When an In atom (with a share of the trapped electrons; neighbours O at 2.13, 2.19, 2.20 and 2.51 Å; nearest metal Zn at 2.75 Å; 3.85 Å from the defect) at an O vacancy holding one H (charge -1; as H on metal; the missing O was bonded to 1 Ga and 2 Zn; nearest metals Ga at 1.7 Å, Zn at 1.9 Å, Zn at 2.1 Å, Ga at 3.2 Å and Ga at 3.6 Å) in glassy InGaZnO4 is calculated with LAK on r2SCAN geometries (remark: such values missed their lab check, which had only other elements; a learned potential made the glass; it may ionize in a larger cell; metals trap two of the electrons, and in HSE06 such forms are almost never as stable as charge +1), the C_Q (e²qQ/h) of ¹¹⁵In is -300 MHz and the electric field gradient asymmetry parameter is 0.40.